A surface Mo atom (bonded to 10 Mo, and to 2 Cl and Mo of the adsorbate; 0.3 Å above the adsorbate-free surface's top heavy atom; one of 2 alike) beside reacted MoCl5 (split into ClMo (on Mo) and 4 × Cl (on Mo)) on clean Mo(110) (surface coverage 0.89 nm⁻²) was studied in r2SCAN on r2SCAN+rVV10 geometries (remark: other products may be lower), where its ground-state partial charge on Mo from Bader analysis equals 0.35 e and its Bader charge on Mo in the core-hole state, including the charge of the hole equals -0.08 e.